Computed values

We ran RPBE//rev-vdW-DF2 on the reaction MoOI* → MoI* + O* on Mo(110) and found that its activation energy (E$_a$) relative to the adsorbed reactant state is 0.35 eV.

When the reaction CH4* → CH3* + H* on Ru(0001) precovered with 13.8 CH per nm² (1.02 nm² cell) is calculated with RPBE//rev-vdW-DF2, the activation energy (E$_a$) relative to the adsorbed reactant state is 2.49 eV, the reverse activation barrier from the separately adsorbed products is 0.13 eV, the transition-state energy relative to the gas-phase reactant is 2.58 eV and the coverage-induced shift of the transition-state energy from its clean-surface value, both relative to the gas phase is 1.50 eV.

We ran r2SCAN+rVV10//rev-vdW-DF2 on the reaction HCOOH* → CHOH* + O* on Rh(211) precovered with 1.7 hfac per nm² (1.78 nm² cell, hfac: hexafluoroacetylacetonate) (remark: the same calculation in rev-vdW-DF2 missed its lab check on clean surfaces' barriers; the search may have missed a lower arrangement of the layer; the slab's lower magnetic state isn't used) and found that its activation energy (E$_a$) relative to the adsorbed reactant state is 1.20 eV and its reverse activation barrier from the separately adsorbed products is 1.04 eV.

We ran RPBE//rev-vdW-DF2 on H transfer to the surface, BH$_2$OC(CH$_3$)(CHC(CH$_3$)(O))* → BHOC(CH$_3$)(CHC(CH$_3$)(O))* + H*, on Ir(111) (remark: the barrier may be far too high, as the path may not begin at the reactant's lowest pose; an earlier saddle may be higher) and found that its activation energy (E$_a$) relative to the adsorbed reactant state is 0.24 eV and its transition-state energy relative to the gas-phase reactant is 0.15 eV.

When SiBrI$_2$_ads → SiI$_2$_ads + Br_ads on silicon-terminated tetragonal MoSi$_2$(112) is calculated with RPBE//rev-vdW-DF2 (remark: the surface itself rearranges), the activation energy (E$_a$) relative to the adsorbed reactant state is 0.46 eV.

When the decomposition of CH$_3$O* into HCHO* and H* over Ni/Si-terminated NiSi(010) (lattice constants ordered b < a < c) is calculated with r2SCAN+rVV10//rev-vdW-DF2 (remark: the same calculation in rev-vdW-DF2 missed its lab check), the activation energy (E$_a$) relative to the adsorbed reactant state is 1.18 eV.